Simulation summary

At the r2SCAN+D4 level, a neutral F vacancy in FrSrF3 [Pm-3m] (35-atom cell) shows a net spin moment of the cell of 1 μB and a largest spin moment on one atom of 0.028 μB.